Simulation summary

Mg5Sr [P6/mmm, no. 191], calcium dopant on a strontium site (CaSr), 1-in-12 replacement by r2SCAN → unit cell dimension a 6.193 Å, lattice parameter c 5.017 Å, average bond length at the dopant site (18 nearest neighbors) 3.823 Å, per-atom volume change ΔV/V_0 -0.391 %
SbTe [P-3m1], S substituting for Te (site 2 of 3), 1 in 24 by rev-vdW-DF2 → unit cell dimension a 4.323 Å, lattice parameter c 23.74 Å, average bond length at the dopant site (6 nearest neighbors) 3.039 Å, per-atom volume change ΔV/V_0 -0.910 %
AuLaS2 [Pbcm, no. 57], chlorine dopant on a sulfur site (ClS) (5-fold site), 1-in-16 replacement by r2SCAN → unit cell dimension a 6.273 Å, unit-cell edge length b 7.409 Å, lattice parameter c 7.939 Å, mean nearest-neighbor distance d_NN of the dopant site 3.010 Å, per-atom volume change ΔV/V_0 0.035 %
kyanite (Al2SiO5) [P-1, no. 2], iridium dopant on an aluminum site (IrAl) (site 1 of 4), 1-in-8 replacement by HSE06 → unit cell dimension a 5.635 Å, unit-cell edge length b 7.190 Å, lattice parameter c 7.875 Å, average bond length at the dopant site (6 nearest neighbors) 2.029 Å, per-atom volume change ΔV/V_0 2.536 %
Ta2Zn3O8 [C2/c, no. 15], mercury dopant on a zinc site (HgZn) (site 2 of 2), 1-in-6 replacement by r2SCAN → unit cell dimension a 8.994 Å, unit-cell edge length b 8.481 Å, lattice parameter c 9.531 Å, average bond length at the dopant site (4 nearest neighbors) 2.220 Å, per-atom volume change ΔV/V_0 2.723 %
Zn4SSe2Te [Cm] by r2SCAN → unit cell dimension a 13.38 Å, unit-cell edge length b 4.043 Å, lattice parameter c 6.988 Å
CuPt7 [Fm-3m, no. 225], rhodium dopant on a copper site (RhCu), 1-in-4 replacement by r2SCAN → unit cell dimension a 7.817 Å, average bond length at the dopant site (12 nearest neighbors) 2.778 Å, per-atom volume change ΔV/V_0 0.443 %
ordered Zr0.5Ti0.5Te2 [P2/m, no. 10], indium dopant on a zirconium site (InZr), 1-in-4 replacement by r2SCAN+rVV10 → unit cell dimension a 6.635 Å, unit-cell edge length b 3.912 Å, lattice parameter c 6.803 Å, average bond length at the dopant site (6 nearest neighbors) 2.949 Å, per-atom volume change ΔV/V_0 1.220 %